First-principles data

SiCl4 adsorbed on fluorinated α-Al2O3(1-102), with 8.2 terminal F and 8.2 bridging F per nm² (coverage 0.82 per nm², intact) was studied in HSE06-D3//r2SCAN+rVV10 (remark: not checked against measurements; the surface is metastable, as it has a lower form; at best metastable, as a reacted form is lower in r2SCAN+rVV10), where its electronic adsorption energy ΔE_ads, exothermic negative equals -1.42 eV.
Within ωB97M-V//r2SCAN+rVV10, AsH3 adsorption on OH- and H-covered Si(100)-2×1, one OH and one H per dimer, all OH on the same side of the row (molecular adsorbate, areal density 0.85 nm⁻²) (remark: not checked against measurements) is found to have an electronic adsorption energy ΔE_ads, exothermic negative of -0.28 eV.
AlMe3 adsorbed on α-cristobalite SiO2(101) with 4.9 single silanols per nm² (molecular adsorbate, areal density 0.61 nm⁻²) was studied in RPA+rSE@PBEsol//r2SCAN+rVV10 (remark: not checked against measurements; counts from the monomer, though the vapour can be largely dimers), where its electronic adsorption energy ΔE_ads, exothermic negative equals -1.04 eV.
Within rev-vdW-DF2, AlH(CH3)2 adsorbed on Al-terminated θ-CuAl2(001) precovered with 2.2 acac per nm² (1.83 nm² cell, acac: acetylacetonate) (remark: this method missed its lab check on clean surfaces; the surface itself rearranges; the layer rearranges into a lower form than its reference) is found to have an adsorbate binding energy (negative = attractive) of -1.42 eV.